Simulation summary

compound	system	method	remark	stable charge with the Fermi level at the VBM of amorphous Al2O3 [e]	stable charge with the Fermi level at the CBM of amorphous Al2O3 [e]
V_O near the a-Al2O3/a-SiO2 interface	distance from interface 1 into the amorphous Al2O3: 2.1 Å	r2SCAN	one site in one model; shallow levels aren't counted; a lower structure may be missing	2	0.00